Ga vacancy near the pseudomorphic Al$_{0.25}$Ga$_{0.75}$N/GaN(0001) interface, 3.6 Å into the GaN from interface 1, the Ga face, (0001), of GaN against Al0.25Ga0.75N, at a site bonded to 4 N; HSE (remark: one site in one model; this method missed its lab check); -1/-2 trap level above the Al$_{0.25}$Ga$_{0.75}$N valence band edge 2.06 eV; energy from the -1/-2 defect transition level up to the Al$_{0.25}$Ga$_{0.75}$N CBM 1.65 eV; -2/-3 trap level above the GaN valence band edge 2.22 eV; energy from the -2/-3 defect transition level up to the GaN CBM 0.99 eV; -2/-3 trap level above the Al$_{0.25}$Ga$_{0.75}$N valence band edge 2.46 eV; energy from the -2/-3 defect transition level up to the Al$_{0.25}$Ga$_{0.75}$N CBM 1.25 eV
an N dangling bond (backed by two Si and one Ga) with Se in place of the N near the interface of Si3N4 on the polar faces of Al0.25Ga0.75N, 1.4 Å into the amorphous Si3N4 from interface 1, the metal face, (0001), of Al0.25Ga0.75N against Si3N4; TASK (remark: one site in one model; one charge is only metastable; the glass itself may hold the carrier; the carrier is trapped on other atoms nearby; the same calculation in HSE06 missed its lab check); +1/0 trap level above the Al$_{0.25}$Ga$_{0.75}$N valence band edge 0.22 eV